Computed values

| Crystal | Symmetry | System | Theory | Calculated bandgap [eV] |
|---|---|---|---|---|
| MgAg2GeS4 | P-42m | on the lattice of MgAg2SnS4 | HSE06 | 1.66 |
| BaSrCdB₂O₆ | #8 | - | HSE06 | 4.77 |
| CsAuTe₂Se | #15 | - | EV93 | 0.91 |
| Al2CO | R-3m | +0.75% biaxial strain in the (10-10) plane | PBE0 | 2.37 |
| Ca₂AsN₃ | #36 | - | DD-RSH-CAM | 4.65 |
| NaDyS2 | R-3m | -2% biaxial strain in the (11-20) plane | PBEsol | 0.00 |
| SrCa₂SSe₂ | #71 | biaxial ε_∥ = -1.2%, (001) plane | r2SCAN+D3(BJ) | 2.45 |
| ordered Mg₀.₅Cd₀.₅SiAs₂ | #82 | ε = +2.4% along [110], all other strain components zero | HSE06 | 1.74 |